Computed values

r²SCAN+rVV10 predicts that CaS$_2$Se$_2$Y$_2$ (space group P2/m, No. 10) has a m$_e$* along b of 0.34 m_0, a m$_e$* (2° from [101]) of 0.35 m_0 and a m$_e$* (2° from [10$\bar{1}$]) of 1.1 m_0.
DFT-r2SCAN predicts that Mn$_{11}$TiZr (space group Cm, No. 8) has an elastic modulus c$_{11}$ of 165 GPa, an elastic modulus c$_{12}$ of 19.1 GPa, an elastic modulus c$_{13}$ of 34.4 GPa, an elastic modulus c$_{22}$ of 181 GPa, an elastic modulus c$_{23}$ of 26.1 GPa and an elastic modulus c$_{33}$ of 149 GPa.
DFT-r2SCAN predicts that the 119Sn Mössbauer spectrum of MnSn(PO4)2 (space group P21/m) has a Sn isomer shift δ (vs. CaSnO$_3$ or SnO$_2$) of -0.06 mm/s, a Mössbauer quadrupole splitting of tin of -0.79 mm/s, a main component V$_{zz}$ of the EFG tensor at Sn of 8.68 ×10²¹ V/m² and a Sn-site field-gradient asymmetry parameter of 0.78.
r²SCAN+U predicts that Co$_2$O$_8$P$_2$Sr (space group P$\bar{1}$, No. 2) has a hole effective mass along a direction 8° from [1$\bar{1}$0] of 27 m_0.
DFT-r2SCAN predicts that Ni2PtSb (space group P4/mmm) has a Ni–Pt nearest-neighbor distance of 2.67 angstrom and a Ni–Sb nearest-neighbor distance of 2.67 angstrom.
DFT-r2SCAN predicts that NbMnRh6 (space group P4/mmm) has a 4d-projected local density of states at the Fermi level per eV per niobium atom of 0.51, a 3d-projected local density of states at the Fermi level per eV per manganese atom of 0.45 and a 4d-projected local density of states at the Fermi level per eV per rhodium atom of 0.72.
DFT-r2SCAN predicts that Ta2CrFe (space group Cmcm) has an intensity reflection coefficient at 450 nm of 56 %, an intensity reflection coefficient at 550 nm of 59 %, an intensity reflection coefficient at 633 nm of 60 % and an intensity reflection coefficient at 650 nm of 59 %.
r²SCAN+rVV10 predicts that Cu$_2$HgSe$_2$SnTe$_2$ (space group C2, No. 5) has a 3d-projected local density of states at the Fermi level per eV per copper atom of 0.015, a 5d-projected local density of states at the Fermi level per eV per mercury atom of 0.001, a 5s-projected local density of states at the Fermi level per eV per tin atom of 0.001, a 5p-projected local density of states at the Fermi level per eV per tin atom of 0.001, a 5s-projected local density of states at the Fermi level per eV per tellurium atom of 0.00 and a 5p-projected local density of states at the Fermi level per eV per tellurium atom of 0.014.
r²SCAN+rVV10 predicts that La4GaTeSe2 (space group P2/m) has an elastic modulus c$_{44}$ of 51.3 GPa, an elastic modulus c$_{55}$ of 51.3 GPa, an elastic modulus c$_{66}$ of 36.0 GPa, an elastic modulus c$_{15}$ of -21.7 GPa, an elastic modulus c$_{25}$ of 25.3 GPa and an elastic modulus c$_{35}$ of 1.9 GPa.
DFT-r2SCAN gives Fe$_4$TiZr (space group F$\bar{4}$3m, No. 216) a computed band gap E$_g$ of 0.00 eV.
DFT-r2SCAN gives Fe$_4$NbZr (space group F$\bar{4}$3m, No. 216) a bare Drude plasma energy of 3.59 eV, a lowest-energy plasmon of 9.64 eV, a negative of the ratio of the real to the imaginary part of the permittivity at 633 nm of 0.03, a fraction of incident sunlight absorbed by an opaque specimen of 40 %, a daylight transmittance of a 10 nm film of 16 % and an absorptive part ε$_2$ of the interband dielectric function averaged from 800 to 2500 nm of 37.
DFT-r2SCAN gives Zr2VRh (space group P4/mmm) a Zr 4d PDOS per atom integrated over occupied states of 3.1, an E$_F$-referenced center of mass of the occupied Zr 4d partial DOS of -2.32 eV, a V 3d PDOS per atom integrated over occupied states of 3.8, an E$_F$-referenced center of mass of the occupied V 3d partial DOS of -1.73 eV, a Rh 4d PDOS per atom integrated over occupied states of 8.3 and an E$_F$-referenced center of mass of the occupied Rh 4d partial DOS of -3.11 eV.